First-principles data

crystal & case & method & net spin on the atom (in its Voronoi cell) [electrons] \\
\hline
Si-I & nearest-neighbor Sb_Si–Si_i pair, charge 0, spin 1/2, about Cs symmetry, nucleus: Si with 4 Si at 2.33 to 2.36 Å, 5.25 Å from the atom with the most spin, mean of 2 alike & DD-PBE0 on HSE06 geometries & 0.014 \\